Calculated properties

According to DFT (PBE), Pb5S4Te(110) (I4/m, #87) (slab thickness = 6.7 Å) (remark: doubtful: it includes the strain energy of another functional's geometry) has an E_surf of 0.32 J/m².
At the DFT (PBE) level, SnGe (Pmma) shows a density of states N(E) averaged over approximately EF ± 0.2 eV of 0.088 states/eV per atom.
At the PBE+D3(BJ) level, a sheet of HfTaSe4 (C2/m) (4 layers) shows a density of states N(E) averaged over approximately EF ± 0.2 eV of 0.375 states/eV per atom.
According to r2SCAN meta-GGA, Si5C3Ge2 (Cm) has an a of 5.788 Å, a lattice constant b of 3.342 Å and a lattice constant c of 14.53 Å.